{"compound": "Si", "space_group": "No. 227", "system": "cleavage along a (111) plane doped with N at Si sites, N coverage 1.95 atoms nm⁻² or 1 per 4 primitive 1×1 cells, no net cell charge, cleavage through a 2.36 Å interlayer gap", "method": "DFT (r2SCAN)", "remark": "on a k-mesh that may miss the band edges", "theoretical bandgap at a rigid opening displacement of 2.2 Å [eV]": 0.00}
{"compound": "aluminum nitride AlN", "space_group": "No. 186", "system": "brittle cleavage parallel to the (10-10) crystallographic plane, wurtzite, cleaved across the 1.79 Å interlayer spacing, mixed Al/N termination on both faces", "method": "DFT (r2SCAN)", "remark": "on a k-mesh that may miss the band edges", "theoretical bandgap at a rigid opening displacement of 1.4 Å [eV]": 2.64, "theoretical bandgap at a rigid opening displacement of 1.9 Å [eV]": 2.12, "theoretical bandgap at a rigid opening displacement of 2.6 Å [eV]": 1.80, "theoretical bandgap at a rigid opening displacement of 3.6 Å [eV]": 1.69}